Simulation summary

- Mn5Fe, (010) film, about 11 Å thick: PBEsol+DMFT largest paramagnetic-state d-shell local moment at long times 2.645 Bohr magnetons, instantaneous d-shell moment (maximum over sites) 3.097 Bohr magnetons
- LaNi2AsN [Cmcm]: PBEsol+DMFT largest paramagnetic-state d-shell local moment at long times 0.122 Bohr magnetons, instantaneous d-shell moment (maximum over sites) 1.057 Bohr magnetons, quasiparticle mass renormalisation 1.425
- LaNiO2 [P4/mmm], Ga substituting for Ni, 1 in 8: PBEsol+DMFT largest paramagnetic-state d-shell local moment at long times 0.892 Bohr magnetons, instantaneous d-shell moment (maximum over sites) 1.104 Bohr magnetons
- Co5Ni (10-10) surface [#189], d_slab = 3.7 Å: PBEsol+DMFT largest paramagnetic-state d-shell local moment at long times 1.682 Bohr magnetons, instantaneous d-shell moment (maximum over sites) 1.899 Bohr magnetons
- MgNi5, (010) film, with a thickness of about 11 Å: PBEsol+DMFT largest paramagnetic-state d-shell local moment at long times 0.576 Bohr magnetons, instantaneous d-shell moment (maximum over sites) 1.010 Bohr magnetons, quasiparticle mass renormalisation 2.788
- Fe4GaVW2 [#47]: PBEsol+DMFT largest paramagnetic-state d-shell local moment at long times 1.462 Bohr magnetons, instantaneous d-shell moment (maximum over sites) 2.118 Bohr magnetons
- RuSn2 [I4/mcm]: PBEsol+DMFT largest paramagnetic-state d-shell local moment at long times 0.123 Bohr magnetons, instantaneous d-shell moment (maximum over sites) 1.456 Bohr magnetons
- 1T-NbSe2: PBEsol+DMFT largest paramagnetic-state d-shell local moment at long times 0.166 Bohr magnetons, instantaneous d-shell moment (maximum over sites) 1.707 Bohr magnetons
- HfMn2O8W (010) surface [#65], d_slab = 10.5 Å: PBEsol+DMFT (remark: not the ground state) largest paramagnetic-state d-shell local moment at long times 3.916 Bohr magnetons, instantaneous d-shell moment (maximum over sites) 3.992 Bohr magnetons
- K2SrNiN6O12 [Fm-3], neutral Sr-on-K antisite, 44-atom cell: PBEsol+DMFT largest paramagnetic-state d-shell local moment at long times 1.690 Bohr magnetons, instantaneous d-shell moment (maximum over sites) 1.814 Bohr magnetons
- Fe2Pt3 (010) surface [#43], d_slab = 6.5 Å: PBEsol+DMFT largest paramagnetic-state d-shell local moment at long times 2.954 Bohr magnetons, instantaneous d-shell moment (maximum over sites) 3.065 Bohr magnetons
- L21 Fe2MnSi, Ru(Fe), site fraction 1/16: PBEsol+DMFT largest paramagnetic-state d-shell local moment at long times 2.693 Bohr magnetons, instantaneous d-shell moment (maximum over sites) 3.033 Bohr magnetons
- CaF6Mn (100) surface [#12], d_slab = 11.7 Å: PBEsol+DMFT largest paramagnetic-state d-shell local moment at long times 2.944 Bohr magnetons, instantaneous d-shell moment (maximum over sites) 3.095 Bohr magnetons
- Li3NbO4 [Pmn21]: PBEsol+DMFT largest paramagnetic-state d-shell local moment at long times 0.000 Bohr magnetons, instantaneous d-shell moment (maximum over sites) 1.401 Bohr magnetons
- wolframite-type NiO4W, Pt(Ni), site fraction 1/4: PBEsol+DMFT largest paramagnetic-state d-shell local moment at long times 1.826 Bohr magnetons, instantaneous d-shell moment (maximum over sites) 1.883 Bohr magnetons
- NbAu4, (0001) film, about 12 Å thick ({111} on the underlying cubic axes): PBEsol+DMFT largest paramagnetic-state d-shell local moment at long times 0.143 Bohr magnetons, instantaneous d-shell moment (maximum over sites) 1.750 Bohr magnetons, quasiparticle mass renormalisation 1.073